brookite TiO2 [Pbca, no. 61] (ε_biax = +1.6% in the (010) plane, all other strains zero) was studied in DFT-PBE, where its mean in-plane stress, positive in tension equals 5.970 GPa.
Within DFT (LDA), MgZn3O4 [Pm-3m, no. 221] is found to have a volume of 9.3 Å³/atom.